Simulation summary

When a Zn atom (neighbours O at 1.89, 1.92, 1.95 and 2.08 Å; nearest metal Ga at 3.15 Å; 2.8 Å from the defect) at interstitial H (charge 0; as H on metal; nearest metals Zn at 1.7 Å, Ga at 2.1 Å, Zn at 2.8 Å, Ga at 3.2 Å and In at 3.4 Å) in amorphous InGaZnO4 (cooled at 3 K/ps) is calculated with LAK on r²SCAN geometries (remark: a learned potential made the glass; this form is never the stable one in HSE06), the local s spin magnetization inside the PAW sphere is -0.001 electrons, the atomic p spin population (PAW sphere) is -0.001 electrons and the atomic d spin population ρ_d within the PAW radius is 0.001 electrons.